An ordered monolayer of the phosphonic acid C12H11O3P (R-PO(OH)2 → RPO3H* + H*, R = biphenyl-4-yl, H* on a surface anion) on unmodified AlN (10-10) surface (coverage 2.59 molecules nm⁻², 2 per surface cell) was studied in optB88-vdW on rev-vdW-DF2 geometries (remark: not checked against measurements; protons moved, so the layer isn't quite the equation's product), where its reaction energy per molecule (from the uncoated surface and the gas, negative if favourable) equals -7.37 eV.